With HSE06-D3(BJ) on r2SCAN+rVV10 geometries, we obtain for one N2 molecule on free-standing monolayer h-BN with a four-atom pore (one N and its three nearest neighbours) whose 6 edge atoms are each terminated by one H (at the transition state for passing through) a calculated band gap at Γ for a periodic sheet of 74 atoms of 4.39 eV.
With r2SCAN+rVV10, we obtain for one Si atom on free-standing monolayer h-BN with a four-atom hole (one N and its three neighbours) whose 6 rim atoms each carry one H (at the transition state for passing through) a calculated band gap at Γ for a periodic sheet of 74 atoms of 1.14 eV.